When orthorhombic Fe4Ni5Zn in Pmmm is calculated with r2SCAN, the Zn-site V_zz is 2.04 ×10²¹ V/m², the (V_xx − V_yy)/V_zz at the Zn site is 0.31, the magnitude of the Zn quadrupole coupling constant is 6.01 MHz and the highest NQR transition frequency for Zn is 1.77 MHz.

When orthorhombic ScVIr2Sb2 in Pmn2_1 is calculated with r2SCAN, the average net Bader charge per Sc atom is 1.60 e, the average net Bader charge per V atom is 1.26 e, the average net Bader charge per Ir atom is -1.56 e and the average net Bader charge per Sb atom is 0.13 e.

We ran r2SCAN+rVV10 on C6H6ClNO2 in P21/c and found that its average net Bader charge per C atom is 0.51 e, its average net Bader charge per H atom is 0.15 e, its average net Bader charge per O atom is -1.19 e, its average net Bader charge per N atom is -1.36 e and its average net Bader charge per Cl atom is -0.25 e.

We ran r2SCAN+rVV10 on BiXeF7 in P21/c and found that its magnitude of the Xe quadrupole coupling constant is 718 MHz and its highest NQR transition frequency for Xe is 359 MHz.